{"formula": "PdAsSe", "sg": "P213", "case": "pH: 0", "xc": "RPBE", "U_ads(OH, RPBE) [V]": 0.49, "RPBE electrosorption valence of OH": -1}
{"formula": "CdI2-type RhTe2", "case": "pH: 0", "xc": "RPBE", "U_ads(OH, RPBE) [V]": 0.99, "RPBE electrosorption valence of OH": -1}